DFT results

formula  space group  system  functional  computed minimum direct band gap [eV]  observed
cubic AlAs  -  -1% biaxial strain in the (111) plane  DFT-HSE06  2.969  unstrained AlAs (zincblende, F-43m): smallest direct gap = 2.95 eV (300 K)
Al$_{6}$N$_{5}$P  No. 157  -  DFT (LDA)  3.242  -